Calculated properties

compound  space group  case  method  result
monoclinic GeSi8C  #8  neutral silicon on the germanium site (SiGe), periodic cell with 60 atoms  PBE0-1/3  theoretical max. energy gap near E_F 1.422 eV; theoretical highest occupied to lowest unoccupied eigenvalue gap 1.422 eV
TlZnCl3  Cc  neutral Cl vacancy (site 3 of 3), 30-atom cell  DFT-PBEsol  total magnetization of the cell 1 Bohr magnetons; largest local spin magnetic moment μ_spin 0.110 Bohr magnetons